## hcp Ru (11-24)[1-100] symmetrical tilt grain boundary containing Si, solute coverage of 1.55 nm⁻²
DFT-PBEsol results
remark: the same calculation in r2SCAN missed its lab check
min. E$_{seg}$, E(most stable segregation site) − E(most stable site in bulk Ru): -1.16 eV